Calculated properties

DFT-r2SCAN predicts that MgPtBi [F-43m] has a compression modulus of 92 GPa.

DFT-r2SCAN predicts that orthorhombic Ac₂BiTe [Pmmn] (remark: 97% if the elements aren't told apart) has a Wulff area fraction of the main facet family of 63 %.